Crystal, System, Method, Remark, log10 uptake rate on Cu(111) minus log10 uptake rate on Si3N4 at 250 °C, log10 uptake rate on Cu(111) minus log10 uptake rate on Si3N4 at 350 °C
"bare Cu(111) vs. amorphous Si3N4 (4.3 nm⁻² NH2, 4.3 nm⁻² NH)", "initial uptake of tetrakis(tert-butoxo)hafnium after the inhibitor 3-hexyne (100 Pa; a full layer wherever it stays), precursor pressure at the surface 10 Pa", transition-state theory on r2SCAN+rVV10 (no better than guessing on published processes), "this method missed its lab check on sticking probabilities; first steps on ideal surfaces, not a film's selectivity; one patch of a glass that a learned potential made; the slab has a lower form; this approach missed its lab check on selectivity; uptake on Cu(111) is rough", -21.2, -17.6